First-principles data

We ran r²SCAN ΔSCF on r²SCAN+rVV10 geometries on a C atom (in C2H5OSb; bonded to 3 H and C) of the adsorbed product of the step O-H* + O-Sb(OEt)2* → (O)2Sb(OEt)* + EtOH (earlier: Sb(OEt)3 binds at O-H and loses OEt as EtOH) on amorphous SiO2 with 4.1 OH groups/nm² (coverage 0.69 per nm²) (remark: not checked against measurements; one small patch, and a learned potential made the glass; the surface is metastable, as it has a lower form; the product may have lower forms) and found that its initial-state part of the C 1s shift (relative to C bonded to 3 H and C in gaseous Sb(OEt)3) is 0.26 eV.
We ran r²SCAN ΔSCF on r²SCAN+rVV10 geometries on a C atom (in C3H9Si; bonded to 3 H and Si; one of 3 alike) of the adsorbed product of the step O-H* + SiMe3(NMe2) → O-SiMe3* + HNMe2 on (110)-oriented GaAs whose outermost Ga atoms each carry one OH and whose outermost As atoms each carry one H (coverage 0.74 per nm²) (remark: not checked against measurements; the surface is metastable, as it has a lower form; the product may have lower forms) and found that its C 1s core-level shift in the initial-state approximation, referenced to C bonded to 3 H and Si in gaseous Me3SiNMe2 is 0.12 eV.